Computed values

bond-breaking step MoOCl4* → MoOCl3* + Cl* on oxygen-precovered molybdenum (321), 10.8 O nm⁻², A = 1.11 nm²; harmonic transition-state theory on rev-vdW-DF2 (remark: this method missed its lab check on clean surfaces' barriers; the barrier may be too high, as the path starts above the reactants' lowest state; the layer rearranges into a higher form than its reference, and a lower one may exist; may be too fast, as any rise to the separated fragments isn't counted); log10(reaction probability per collision from the gas) at 300 °C, site blocking by the layer ignored: 0.0
splitting of surface-bound N2H4 into surface-bound NH2NH and H on the ruthenium (0001) surface already carrying 1.9 cyclopentadienyl ligands per square nanometer, A = 1.59 nm²; harmonic transition-state theory on RPBE//rev-vdW-DF2 (remark: any barrier to entering the layer is left out); log10(reaction probability per collision from the gas) at 300 °C, site blocking by the layer ignored: -7.9